First-principles data

## SrHgGeSe4 (Ama2)
DFT (r2SCAN) results
mean electron effective mass: 0.47 m_e

## La3Pd4Zn4 (Immm)
DFT (r2SCAN) results
density of states within about 0.4 eV of the Fermi level: 0.514 states/eV per atom
shear modulus (Hill average): 18.16 GPa
Young's modulus (Hill average): 50.89 GPa
Poisson's ratio (Hill average): 0.401
longitudinal speed of sound in a polycrystal: 3.679 km/s
transverse speed of sound in a polycrystal: 1.493 km/s

## rutile SnO2 (P4_2/mnm), -0.8% uniaxial strain along [110]
DFT (r2SCAN) results
energy relative to the unstrained cell: 0.888 meV/atom
uniaxial stress, positive in tension: -2.959 GPa

## Mg3Al2P4 (C2/c), at 3 GPa
mTASK results
calculated smallest direct gap: 2.807 eV

## HfNbSe2Te2 (C2/m), -1% biaxial strain in the (100) plane
hybrid DFT (HSE06) results
density of states within about 0.2 eV of the Fermi level: 0.337 states/eV per atom

## Eu2SnSeTe2 (Imm2)
DFT (PBEsol) results
net magnetic moment: 2.33 μB/atom

## ReSTe (F-43m), -1.5% uniaxial strain along [110]
SCAN0 results
calculated band gap: 1.12 eV

## HfFeRhAl (F-43m)
LDA (VWN) results
density of states within about 0.2 eV of the Fermi level: 0.111 states/eV per atom

## Ni4AuIn (C2/m)
CHGNet 0.3.0 (machine-learned potential) results
volume: 13.6 Å³/atom

## Ca3Zn2CdS3Se3 (Cm)
MACE-MPA-0 (machine-learned potential) results
bulk modulus: 38 GPa

## Bi7SbS12 (Pm)
r2SCAN+rVV10 results
remark: doubtful: it includes the strain energy of another functional's geometry
formation energy: -0.48 eV/atom

## Ba6NiAu (P-31c)
PET-OMat-S (machine-learned potential) results
lowest optical phonon at the zone centre (negative if imaginary): 25.06 cm⁻¹